1. Si3CO8 (space group P1): N12 (remark: doubtful: it includes the strain energy of another functional's geometry) ΔE_mix vs. P1 SiO2 and P1 CO2 46.10 meV/atom
2. Ba2 Hf1 O6 Zr1 (space group P4/mmm): AM05 mean atomic volume 14.5 Å³/atom